First-principles data

formula & space group & system & theory & remark & result \\
\hline
tetragonal Mg₃Ca & I4/mmm, #139 & - & PBEsol & - & density of states within about 0.2 eV of the Fermi level 0.614 states/eV per atom \\
cubic NbW₂ & Fd3̄m, #227 & - & r2SCAN & doubtful: two programs disagree under PBEsol & electron-phonon coupling constant λ 1.120 \\
tetragonal CsSn₂F₅ & I4/mmm, #139 & - & WC & - & bulk modulus 38 GPa \\
cubic Zr₃TiO₈ & P4̄3m, #215 & (001) plane strained biaxially by -0.8% & HSE06 & - & calculated band gap 5.2 eV \\
monoclinic Cs₂AcLaSe₄ & P2/m, #10 & - & B3PW91 & - & calculated band gap 3.5 eV \\
trigonal Ca₂Al₂Se₅ & P3̄m1, #164 & - & HSE12s & - & calculated smallest direct gap 1.762 eV \\
rhombohedral Sr₃LaY₃O₉ & R3, #146 & - & MVS & - & mean electron mass 0.48 m_e \\
hexagonal GdCuO₂ & P6₃/mmc, #194 & (0001) plane strained biaxially by -3% & rigid-ion Morse (force field) & doubtful: it relaxed to a cell whose proportions differ from the given one's by over 8%; without LO-TO splitting & top optical phonon 790 cm-1 \\